Computed values

Calculations on Hf$_{3}$Si$_{5}$C$_{8}$ (space group No. 81) with rSCAN yield an electron effective mass of 0.50 electron masses.

With GGA-PBE, we obtain for Ni$_{3}$Pd$_{3}$Co$_{2}$Ge$_{8}$ (space group No. 6) a shortest distance from Co to its first shell of neighbours of 2.387 Å and a longest distance from Co to its first shell of neighbours of 2.953 Å.

Calculations on PtAl3 (space group R-3m) with PET-OMat-S (machine-learned potential) yield a formation energy of -0.41 eV per atom.

Calculations on rocksalt TaC (space group No. 225) with GGA-PBE (remark: without LO-TO splitting) yield a highest zone-center phonon of 538 cm⁻¹.

With RPBE, we obtain for FeLi$_{3}$N$_{2}$ (space group No. 72) (8 GPa) a calculated band gap of 0.00 eV.

With SevenNet-0 (machine-learned potential), we obtain for PbSiGe$_{2}$ (space group No. 156) (ε_[0001] = -2.25%, uniaxial) an energy relative to the unstrained cell of 1.556 meV/atom and a uniaxial stress, positive in tension of -0.803 GPa.

With PET-OMat-S (machine-learned potential), we obtain for cubic perovskite MoPbO$_{3}$ (space group No. 221) (2 GPa) a volume of 13.5 Å³ per atom.

With PET-OMat-S (machine-learned potential), we obtain for MoTaGeSi$_{3}$ (space group No. 99) a formation energy of -0.35 eV per atom.

With GGA-PBEsol, we obtain for AlIn$_{2}$N$_{3}$ (space group No. 36) ((100) plane strained biaxially by +2.25%, remaining dimensions unchanged) a mean distance to the nearest neighbour of 2.008 Å, a shortest distance from In to its first shell of neighbours of 2.157 Å and a longest distance from In to its first shell of neighbours of 2.226 Å.

Calculations on W2MoSi6 (space group C222) with CHGNet 0.3.0 (machine-learned potential) yield a volume of 13.6 Å³ per atom.

Calculations on TiZrSn$_{2}$O$_{6}$ (space group No. 25) (ε_[001] = +2%, uniaxial) with MACE-MPA-0 (machine-learned potential) yield a volume of 15.2 Å³ per atom.

With r²SCAN, we obtain for TiTaVN3 (space group Imm2) a formation energy of -1.42 eV per atom.

Calculations on Sn$_{6}$S (space group No. 163) (+0.5% biaxial strain parallel to (0001)) with rev-vdW-DF2 (remark: doubtful) yield an energy relative to the unstrained cell of 0.319 meV/atom.

With LAK, we obtain for InGaSb2 (space group P4/mmm) (remark: doubtful: it includes the strain energy of another functional's geometry) a formation energy of 0.25 eV per atom.

With PET-OMAD-S (machine-learned potential), we obtain for In$_{3}$PSb$_{2}$ (space group No. 139) (ε_[001] = +0.8%, uniaxial) a volume of 25.3 Å³ per atom.

Calculations on GaIn$_{3}$O$_{6}$ (space group No. 146) (-1.6% biaxial strain parallel to (0001)) with HSE yield a calculated smallest direct gap of 3.215 eV.